Simulation summary

At the HISS level, Ta<sub>3</sub>VNi<sub>2</sub> [Fmm2, No. 42] shows a calculated band gap of 0.0 eV.

At the DFT-LDA level, CsCl-type MnRh shows a density of states within about 0.2 eV of the Fermi level of 0.773 states/eV per atom, a mean Fermi velocity of 4.304 10⁵ m/s, a spin polarisation near the Fermi level of 68.54 % and a largest spin moment on one atom of 3.281 μB. Measurements on MnRh (tetragonal CuAu (L1_0) type, P4/mmm) find an ordered moment of 2.3 μB (for Mn, 77 K, neutron diffraction).

According to GW (G0W0 from r2SCAN), SrCaZr<sub>2</sub>O<sub>6</sub> [P4/mmm, No. 123] has a calculated band gap of 5.2 eV.

At the DFT (PBEsol) level, Sr<sub>2</sub>Bi<sub>2</sub>O<sub>7</sub> [C2/m, No. 12] (on the lattice of Sr2V2O7) shows a hole mass (harmonic mean over directions) of 0.530 m_e.

According to EAM (force field), Pd<sub>3</sub>Au<sub>8</sub> [C2/m, No. 12] (remark: without LO-TO splitting) has a highest zone-center phonon of 147 cm⁻¹.

At the DFT (r2SCAN) level, WCu<sub>3</sub> [Fm-3m, No. 225] (-1.2% biaxial strain in the (001) plane) shows a mean Fermi velocity of 3.632 10⁵ m/s, an energy relative to the unstrained cell of 0.192 meV/atom and a mean in-plane stress, positive in tension of -0.243 GPa.

According to DFT (r2SCAN), Mn<sub>5</sub>In [Cmmm, No. 65] (-2% uniaxial strain along [010]) (remark: doubtful: it relaxed to a cell whose proportions differ from the given one's by over 8%) has a density of states within about 0.2 eV of the Fermi level of 0.513 states/eV per atom, a spin polarisation near the Fermi level of -21.33 %, a largest spin moment on one atom of 4.121 μB, an energy relative to the unstrained cell of 0.802 meV/atom and a uniaxial stress, positive in tension of -0.827 GPa.

According to DFT (r2SCAN), In2Se [P-3m1] has a volume of 28 Å³ per atom.

At the hybrid DFT (HSE06) level, Cs<sub>2</sub>ScBr<sub>5</sub> [P4/mmm, No. 123] (on the lattice of Cs2ScCl5) shows a bulk modulus of 19 GPa.

At the rev-vdW-DF2 level, CoPdNi<sub>2</sub>Si<sub>4</sub> [Pm, No. 6] (-3% biaxial strain in the (001) plane) shows a density of states within about 0.2 eV of the Fermi level of 0.279 states/eV per atom.

At the DFT (r2SCAN) level, ZrP<sub>12</sub> [Fm-3m, No. 225] shows a formation energy of 0.8 eV per atom.

According to PBEsol+DMFT, Rb3CoH6 [Fm-3m] has a largest lasting moment of a d shell in the paramagnet of 0.034 μB and a largest instantaneous moment of a d shell of 1.169 μB.

According to PET-OMat-S (machine-learned potential), Fe<sub>4</sub>ZnGaN<sub>2</sub> [P-6m2, No. 187] (remark: doubtful: it relaxed to a cell whose proportions differ from the given one's by over 8%) has an elastic constant C44 of 70.74 GPa, a Poisson's ratio (Hill average) of 0.294, a longitudinal speed of sound in a polycrystal of 5.226 km/s, a transverse speed of sound in a polycrystal of 2.823 km/s and an elastic Debye temperature of 424.9 K.

According to hybrid DFT (HSE06), HgSiCl<sub>6</sub> [R-3, No. 148] has a volume of 23 Å³ per atom.

At the DFT (PBEsol) level, Ca2HfNb3Ir4 [C222] shows a volume of 20 Å³ per atom.

At the DFT (r2SCAN) level, Zr<sub>2</sub>Au<sub>4</sub>Ag<sub>3</sub> [C2/m, No. 12] shows a density of states within about 0.2 eV of the Fermi level of 0.392 states/eV per atom.